Crystal  Case  Theory  Remark  Increase in Gibbs energy at 25 °C across the pair of points setting the barrier in ωB97M-V [kJ/mol]
Si–Si bond scission by NH2O⁻ in water for the silicon model cluster Si(OH)3–SiH3  3 further explicit waters, etchant at 1 mol/L, associative path  B3LYP-D4/C-PCM  this method missed its lab check; B3LYP-D4 and ωB97M-V disagree, so the saddle may be misplaced  73.4
Si(NHSiH3)2(OH)-NHSiH3 + NH3 reaction in water (Si–N bond breaking, silicon nitride cluster model)  3 further explicit waters, etchant at 1 mol/L, associative path  B3LYP-D4/C-PCM  this method missed its lab check; ωB97M-V's Si-N barriers are far below those from measured etch rates  92.9
the aqueous oxidation of the Ge-Ge bond of GeH2(GeH3)-GeH3 (a cluster model of germanium) by H2O2 with NH3  3 further explicit waters, etchant at 1 mol/L, its parts already together, one-step oxidation  B3LYP-D4/C-PCM  this method missed its lab check; ωB97M-V's barriers for Ge and SiGe are far above those from measured etch rates  133.9
Si–O bond cleavage in SiH2(OSiH3)–OSiH3 (HSQ cluster model) by HF in aqueous solution  3 further explicit waters, etchant at 1 mol/L, associative path  B3LYP-D4/C-PCM  this method missed its lab check  60.4
aqueous H2O2 oxidation of the Si–H bond in the SiGe model cluster Si(GeH3)2(SiH3)–H  3 further explicit waters, etchant at 1 mol/L, multistep oxidation  B3LYP-D4/C-PCM  this method missed its lab check  136.5
aqueous cleavage of the Si-O bond of Si(OH)3-OAl(OH)3⁻ (a cluster model of a silicate of Al) by HF  3 further explicit waters, etchant at 1 mol/L, associative path  B3LYP-D4/C-PCM  this method missed its lab check; the metal has fewer neighbors than in many solids, so may react far more easily than its film; the metal may hold too few waters; forms with a further bridge, which can be much lower, were left out  78.3
attack of HF2⁻, accompanied by NH4⁺, that cleaves the Mo–O bond of MoO2(OH)-OMoO2OH (a molecular model of MoO3) in water  3 further explicit waters, etchant at 1 mol/L, its parts already together, a path on which the metal first binds the new group  B3LYP-D4/C-PCM  this method missed its lab check; the metal has fewer neighbors than in many solids, so may react far more easily than its film; the metal may hold too few waters; ωB97M-V's barriers on metals are below measured ones; forms with a further bridge, which can be much lower, were left out  -9.5
aqueous silicon–hydrogen bond oxidation in the SiH(SiH3)2–H cluster model of Si with Cl2 as the oxidizer  3 further explicit waters, etchant at 1 mol/L, one-step oxidation  B3LYP-D4/C-PCM  this method missed its lab check  50.0
reaction of aqueous HF with Ga(OH)2(H2O)-OZn(OH)(H2O)2 (a model cluster for oxides of In, Ga, Zn or Sn, including IGZO and ITO) that breaks the Ga-O bond  3 further explicit waters, etchant at 1 mol/L, a path on which the metal first binds the new group  B3LYP-D4/C-PCM  this method missed its lab check; the metal has fewer neighbors than in many solids, so may react far more easily than its film; the metal may hold too few waters; ωB97M-V's barriers on metals are below measured ones; forms with a further bridge, which can be much lower, were left out  32.7
aqueous cleavage of the Si-O bond of Si(OH)2-O in the ring Si(OH)2O(SiH2O)2 (a cluster model of strained SiO2) by water  3 further explicit waters, in pure water, associative path  B3LYP-D4/C-PCM  this method missed its lab check  78.4
Ga–Sb bond scission in Ga(OH)2(H2O)-SbH2, a molecular model of GaSb, via acidic hydrolysis with H3O⁺ in water  3 further explicit waters, etchant at 1 mol/L, hydrolysis  B3LYP-D4/C-PCM  this method missed its lab check; the metal has fewer neighbors than in many solids, so may react far more easily than its film; the metal may hold too few waters; ωB97M-V's barriers on metals are below measured ones  97.6
aqueous-phase reaction of HF with Ge(GeH3)3–OH (germanium cluster model) that breaks the Ge–O bond  3 further explicit waters, etchant at 1 mol/L, direct path with no adduct  B3LYP-D4/C-PCM  this method missed its lab check  74.5